{"compound": "BaAg2GeS4", "space_group": "No. 121", "system": "missing Ag atom (VAg)", "method": "the study of a defect (r2SCAN, against HSE06's band edges)", "defect's formation energy in mid-gap, under the growth that favours it [eV]": -0.48}
{"compound": "HfZr4N5", "space_group": "No. 87", "method": "r²SCAN", "density [g/cm³]": 8.51, "energy above competing phases [meV/atom]": 30, "cohesive energy [eV/atom]": 7.24, "states at Fermi level [per eV per atom]": 0.32}
{"compound": "gamma-TiAl", "space_group": "P4/mmm", "method": "r2SCAN+rVV10", "shear modulus [GPa]": 78, "Young's modulus [GPa]": 192, "experimental value": "TiAl (γ, P4/mmm): shear modulus = 70.1 GPa, Young's modulus = 175 GPa"}
{"compound": "Cd2Sn2Sb3P(110) surface", "space_group": "No. 5", "method": "r²SCAN", "surface energy [J/m²]": 0.49}
{"compound": "Ti3VN2", "space_group": "Cmcm", "system": "neutral N vacancy", "method": "r²SCAN", "change of the net moment by a vacancy [μB]": 0.98}
{"compound": "Zn16Nb7PN24", "space_group": "No. 6", "method": "r2SCANh", "magnetic moment [μB per atom]": 0.00}
{"compound": "cubic perovskite strontium manganite(211) surface", "method": "r²SCAN", "adsorption energy of whole NH3 in r2SCAN [eV]": -0.80}
{"compound": "Sn3TeSe2", "space_group": "P-3m1", "method": "vdW-DF3-opt2", "volume [Å³ per atom]": 28.7}
{"compound": "Ru2WSi", "space_group": "P4/mmm", "method": "r²SCAN", "volume [Å³ per atom]": 13.5}
{"compound": "Ba5In2O2(110) surface", "space_group": "No. 12", "method": "r2SCAN+rVV10", "work function [eV]": 1.99}
{"compound": "Nowotny–Juza lithium zinc phosphide", "method": "r²SCAN", "energy of the cheapest swap of two unlike atoms [eV]": 0.88}
{"compound": "Gd7Sc8RhO16", "space_group": "No. 12", "method": "r²SCAN", "volume [Å³ per atom]": 17.1}
{"compound": "PmSe", "space_group": "No. 225", "method": "r²SCAN", "remark": "4f moments left out", "magnetic moment [μB per atom]": 0.00}
{"compound": "K2NaAu4", "space_group": "No. 166", "method": "r2SCAN+rVV10", "density [g/cm³]": 6.76, "cohesive energy [eV/atom]": 2.80, "states at Fermi level [per eV per atom]": 0.299}
{"compound": "Y3Pd", "space_group": "No. 62", "method": "r2SCAN+rVV10", "shear modulus [GPa]": 19, "Young's modulus [GPa]": 51}
{"compound": "Pt5PbSi", "space_group": "No. 123", "system": "neutral missing Pt atom (VPt), Pt-rich", "method": "PBEsol", "formation energy [eV]": 0.12}
{"compound": "InAl3Sb4", "space_group": "No. 215", "system": "Pt incorporated on the Al sublattice (PtAl)", "method": "the study of a defect (r2SCAN+rVV10, against HSE06's band edges)", "defect's formation energy in mid-gap, under the growth that favours it [eV]": 2.80}
{"compound": "YSeCl", "space_group": "No. 59", "method": "an estimate of Ce³⁺'s light (r2SCAN+U ΔSCF and a learned potential's force constants, scaled to measurement)", "estimated energy of Ce³⁺'s 5d-4f emission [eV]": 2.76}
{"compound": "HgGa4As4Se", "space_group": "No. 160", "method": "r²SCAN", "formation energy [eV per atom]": -0.41}
{"compound": "CaMg4Sn2(10-17) surface", "space_group": "No. 166", "method": "r²SCAN", "adsorption energy of whole NH3 in r2SCAN [eV]": -0.99}
{"compound": "Mg2SeS", "space_group": "No. 166", "method": "HSE06", "calculated band gap [eV]": 2.89}
{"compound": "β-GeS2", "space_group": "P21/c", "method": "DD-r2SCANH with spin-orbit coupling", "excess of the least direct gap over the band gap by DD-r2SCANH [eV]": 0.00}
{"compound": "calcium metagermanate perovskite", "space_group": "No. 62", "method": "G0W0 with the Bethe-Salpeter equation (from r2SCAN)", "energy of the lowest direct exciton by G0W0 and the Bethe-Salpeter equation [eV]": 4.27, "calculated binding energy of the exciton that the optical gap counts [eV]": 0.33}
{"compound": "MgPdF6", "space_group": "R-3", "system": "Li on Mg's site", "method": "r2SCAN, against HSE06's band edges", "defect's deepest level, from the nearer band edge [eV]": 1.43, "dopant acceptor level above the valence-band top [eV]": 1.43}